DFT results

PBEsol gives Zn₃N₂ (trizinc dinitride) (Fmmm) (remark: doubtful: it relaxed to a cell whose proportions differ from the given one's by over 8%) a lowest zone-center optical phonon frequency (negative if imaginary) of 97.23 cm-1.
LDA predicts that AlNb₂Mo (Fm3̄m) has a lowest zone-center optical phonon frequency (negative if imaginary) of 136.9 cm-1.
PET-OMat-S (machine-learned potential) gives Co2AgCu (P4mm) a lowest zone-center optical phonon frequency (negative if imaginary) of 95.75 cm-1.
PET-OMat-S (machine-learned potential) predicts that Ta₂CoB₂ (Immm) has a lowest zone-center optical phonon frequency (negative if imaginary) of 160.8 cm-1.
MACE-MPA-0 (machine-learned potential) predicts that Sn₂CoNi₉ (P4/mmm) has a lowest zone-center optical phonon frequency (negative if imaginary) of 89.17 cm-1.
PET-OMAD-S (machine-learned potential) gives La₅Ag₄Zn (P4/mmm) (remark: doubtful: it relaxed to a cell whose proportions differ from the given one's by over 8%) a lowest zone-center optical phonon frequency (negative if imaginary) of 28.55 cm-1.
vdW-DF-C09 gives MoMnFeAl (F4̄3m) a lowest zone-center optical phonon frequency (negative if imaginary) of 216.4 cm-1.
r2SCAN predicts that MgCd₃Zn₂Te₆ (P3m1) has a lowest zone-center optical phonon frequency (negative if imaginary) of 19.98 cm-1.